Calculated properties

Mo on Ni's site in Ni (Fm-3m) was studied in RPBE, where its site-projected magnetic moment at the solute, μ_solute equals -0.2 μ_B and its defect-induced change in total magnetic moment equals -3.9 μ_B.
Vanadium at a substitutional site in face-centered cubic cobalt was studied in RPBE, where its site-projected magnetic moment at the solute, μ_solute equals -1.2 μ_B and its defect-induced change in total magnetic moment equals -4.9 μ_B.